First-principles data

crystal  symmetry  case  functional  remark  isotropic hyperfine coupling constant of ¹⁷⁷Hf [MHz]  axial part (A∥ − A_iso)/2 of the ¹⁷⁷Hf hyperfine tensor [MHz]
HfO2  Pca21  interstitial O, charge -1, spin 1/2, about C1 symmetry, nucleus: Hf with 8 O at 2.05 to 2.32 Å, 4.31 Å from the atom with the most spin  r2SCAN on HSE06 geometries  this charge is never the stable one; the electron may be partly the host's own; the isotropic part lacks core polarization  8.98  3.90